gaseous Rh(SiHCl2)Cl2 | r²SCAN-D4//ωB97X-D3(BJ) (remark: a ground state's spin is unsure) | energy of the triplet relative to the singlet: -14.9 kJ/mol
H-decorated V_O near the interface between the (100) face of orthorhombic HfO2 and amorphous SiO2, 0.3 Å from interface 1, on the orthorhombic HfO2 side | HSE06 (remark: one site in one model) | net spin moment (charge state +1): 0.00 μB | length of the H atom's shortest bond, to Hf (charge state +1): 1.998 Å | intrinsic atomic orbital (IAO) charge of the H atom (charge state +1): -0.33 e
non-crystalline Ga-Zn oxide of metal composition Ga:Zn = 1:2, Zn atom (neighbours O at 1.89, 1.90 and 1.99 Å; nearest metal Ga at 3.02 Å; 4.55 Å from the defect) at an O vacancy with one H 2.1 Å away (charge 0; as H on metal; the missing O was bonded to 1 Ga and 3 Zn; the metals nearest to the vacant site are Ga at 1.7 Å, Zn at 2.1 Å, Zn at 2.4 Å, Zn at 2.4 Å and Zn at 3.3 Å) | LAK on r²SCAN geometries (remark: a learned potential made the glass; it may ionize in a larger cell; this form is never the stable one in HSE06) | net s spin on the atom (in its PAW sphere): 0.006 electrons | net p spin on the atom (in its PAW sphere): 0.002 electrons | net d spin on the atom (in its PAW sphere): 0.001 electrons
non-crystalline Ga-Zn oxide of metal composition Ga:Zn = 5:1, O atom (bonded to 3 Ga; 2.35 Å from the defect) at interstitial H (charge -1; as H on metal; nearest metals Zn at 1.7 Å, Ga at 1.7 Å, Ga at 2.6 Å, Ga at 2.6 Å and Ga at 3.3 Å) | r²SCAN (remark: such values missed their lab check; a learned potential made the glass; usually not the lowest form at this charge) | quadrupole coupling C_Q of ¹⁷O: 5.38 MHz | field-gradient asymmetry η: 0.32
subsurface interstitial H under the Rh(100) surface, the most weakly bound atom of an adsorbed layer of 10.4 H atoms/nm² (6 per cell), with the others left on the surface, most stable site 2.15 to 4.3 Å deep | BEEF-vdW on rescaled rev-vdW-DF2 geometries (remark: the same calculation in rev-vdW-DF2 missed its lab check on pure metals) | energy relative to H on the surface: 0.69 eV
reaction Al(C2H5)(MeCp)* → Al(C2H5)* + (MeCp)* on Al-terminated D023-ZrAl3(110) | r²SCAN+rVV10//rev-vdW-DF2 (remark: the same calculation in rev-vdW-DF2 missed its lab check; no saddle, as the path falls straight to the products; the top lies below the separated reactants or products) | energy of the proposed path's top above the adsorbed reactant: -0.09 eV
wurtzite GaN (P6_3mc, hexagonal), substitutional As impurity at the N site neighboring a substitutional Fe impurity at the Ga site, charge +2, spin 5/2, about Cs symmetry, nucleus: Ga with 4 N at 1.93 to 1.96 Å, 3.27 Å from the atom with the most spin, mean of 4 alike | HSE06 (remark: a state with opposed spins is lower; not HSE06's ground state; the isotropic part lacks core polarization) | isotropic ⁶⁹Ga hyperfine coupling a: 8.19 MHz | axial ⁶⁹Ga hyperfine coupling b (A∥ = a + 2b): 1.27 MHz
symmetric [1-10] tilt boundary Σ19 (116) with B solute in its core in body-centred cubic W, interstitial solute, 1.62×10¹⁴ atoms/cm² | LAK + Landauer transport (remark: the same calculation in r2SCAN missed its lab check on pure metals' clean boundaries; the functionals differ widely on the added resistance; may not be converged) | specific resistance added to the clean boundary's: -0.3 fΩ m² | specific resistance: 1.27 fΩ m² | mean electron reflection probability: 49.6 % | Landauer conductance per area: 0.3907 ×10¹⁵ S/m²
SiH3Cl* → SiH2Cl* + H* on tetragonal MoSi2(112), Si-terminated, 4.0 PF3 nm⁻² precoverage, lateral cell area: 1.24 nm² | harmonic transition-state theory on RPBE//rev-vdW-DF2 (remark: an adsorbed state may be short-lived; the layer has a lower arrangement that the search missed; the search may have missed a lower arrangement of the layer; the reactant is unbound in this method, so this means little) | log10 of the forward rate constant in s⁻¹ (200 °C): 4.4 | log10 of the forward rate constant in s⁻¹ (300 °C): 5.6 | log10 of the forward rate constant in s⁻¹ (400 °C): 6.5
orthorhombic (Pca2_1) ZrO2(001) ferroelectric capacitor with Ir(110) electrodes at zero bias, 8 cation planes thick, fcc Ir strained to fit the film, abrupt single-domain model, polarization counted from cubic fluorite, polarized from bottom to top, with one O moved from the film's outermost layer into the electrode at the top interface, one per 80 Å², neutral cell, planes counted from the interface that the polarization points away from | r²SCAN+rVV10 (remark: not checked against measurements; an electrode reconstructed; the defect may be spread over several sites) | mean cation Bader charge in cation plane 7: 2.67 e | mean cation Bader charge in cation plane 8: 2.43 e
reactant complex of the gas-phase abstraction Co(Me-amd)2 + OH → Co(CH3NC(CH2)NCH3)(Me-amd) + H2O, quintet; Me-amd: N,N'-dimethylacetamidinate | r²SCAN-D4//ωB97X-D3(BJ) (remark: not checked against measurements) | enthalpy at 298 K relative to the separated reactants: -221.8 kJ/mol
monoclinic ZrO2, substitutional Ta impurity at the Zr site neighboring a substitutional Y impurity at the Zr site, charge -1, spin 1/2, about C1 symmetry, nucleus: Zr with 7 O at 2.01 to 2.31 Å, 3.93 Å from the atom with the most spin | DD-PBE0 on HSE06 geometries (remark: hardly checked against measurements for such a metal; the isotropic part is numerically unsure by about 3 MHz; the isotropic part lacks core polarization) | isotropic ⁹¹Zr hyperfine coupling a: 4.12 MHz